First-principles data

Crystal & Space group & Case & Theory & Remark & Electronic DOS in a window of about ±0.2 eV centered on the Fermi energy [states/eV per atom] \\
\hline
Sn2CdSeTe2 & P3m1 & on the lattice of Sn2GeSeTe2 & AM05 & doubtful & 0.101 \\